Calculated properties

r2SCAN+D3(BJ) gives GeBiTe₃ (R3̄, rhombohedral) (ε_[11̄00] = +1.5%, uniaxial) a mean transverse strain of -0.500 %.
r²SCAN gives InPS₄ (I4̄, tetragonal) (ε_[001] = +0.5%, uniaxial) a mean transverse strain of -0.237 %.
r²SCAN gives 1T-PdSe2 (P-3m1) (+1% uniaxial strain along [0001]) a mean transverse strain of -0.151 %.
HSE06 gives MgCd₃Te₄ (P3m1, trigonal) (ε_[11̄00] = +1%, uniaxial) a mean transverse strain of -0.326 %.